Q: What does DFT-PBEsol give for a sulfur-on-nitrogen substitution (SN) in Zr2N (space group P4_2/mnm) (sublattice concentration 1/8)?
A: The substitution energy is 1.2 eV.

Q: What does DFT-HSE06 give for SnGe4C5 (space group F222)?
A: The calculated band gap is 2.2 eV.